PET-OMat-S (machine-learned potential) gives tetragonal Al5As3N2 [I-4m2, No. 119] a VRH shear modulus G of 55.75 GPa, a Young's modulus E in the Hill approximation of 140.9 GPa, a c11 of 188.7 GPa, a c12 of 55.45 GPa, a c13 of 67.76 GPa and a c33 of 141.4 GPa.
PET-OMat-S (machine-learned potential) predicts that monoclinic Ba3Mg2S6Sr [Cm, No. 8] has a VRH shear modulus G of 15.94 GPa, a Young's modulus E in the Hill approximation of 42.25 GPa, a Voigt-Reuss-Hill Poisson ratio ν_VRH of 0.326, a polycrystalline longitudinal elastic wave velocity v_l of 4.102 km s⁻¹, an isotropic aggregate V_S of 2.085 km s⁻¹ and a θ_D from the mean sound velocity of 229.2 K.
PET-MAD-S 1.6 (machine-learned potential) predicts that HfTiMo2N4 [P2/m] has a VRH shear modulus G of 170.9 GPa, a Young's modulus E in the Hill approximation of 423.9 GPa, a Voigt-Reuss-Hill Poisson ratio ν_VRH of 0.240, a polycrystalline longitudinal elastic wave velocity v_l of 7.282 km s⁻¹, an isotropic aggregate V_S of 4.257 km s⁻¹ and a θ_D from the mean sound velocity of 643.0 K.
PET-MAD-S 1.6 (machine-learned potential) gives hexagonal LuRbTe2 [P63/mmc, No. 194] a VRH shear modulus G of 20.89 GPa, a Young's modulus E in the Hill approximation of 51.17 GPa, a c11 of 59.88 GPa, a c12 of 15.45 GPa, a c13 of 17.80 GPa and a c33 of 56.90 GPa.
DFT-PBEsol gives rhombohedral Co3IrSi4 [R3, No. 146] a VRH shear modulus G of 107.0 GPa, a Young's modulus E in the Hill approximation of 280.6 GPa, a c11 of 383.1 GPa, a c12 of 175.2 GPa, a c13 of 173.7 GPa and a c33 of 426.6 GPa.
DFT-PBEsol gives triclinic BiO10Sb3Si2 [P1, No. 1] a VRH shear modulus G of 41.75 GPa, a Young's modulus E in the Hill approximation of 105.3 GPa, a largest normal-mode wavenumber at the simulation cell's Brillouin-zone center of 1023 cm⁻¹, a ΔH_mix relative to Bi2SiO5 (Cmc21) and Sb2SiO5 (Cmc21) of 0.425 meV per atom, a Voigt-Reuss-Hill Poisson ratio ν_VRH of 0.261 and a polycrystalline longitudinal elastic wave velocity v_l of 4.621 km s⁻¹.
PET-OMat-S (machine-learned potential) gives orthorhombic MoPt2W [Pmmm, No. 47] a VRH shear modulus G of 137.8 GPa, a Young's modulus E in the Hill approximation of 353.7 GPa, a Voigt-Reuss-Hill Poisson ratio ν_VRH of 0.283, a polycrystalline longitudinal elastic wave velocity v_l of 5.035 km s⁻¹, an isotropic aggregate V_S of 2.769 km s⁻¹ and a θ_D from the mean sound velocity of 368.7 K.
PET-OMat-S (machine-learned potential) gives orthorhombic AgCu2Pt [Cmmm, No. 65] a VRH shear modulus G of 48.30 GPa, a Young's modulus E in the Hill approximation of 131.1 GPa, a Voigt-Reuss-Hill Poisson ratio ν_VRH of 0.357, a polycrystalline longitudinal elastic wave velocity v_l of 4.146 km s⁻¹, an isotropic aggregate V_S of 1.956 km s⁻¹ and a θ_D from the mean sound velocity of 271.0 K.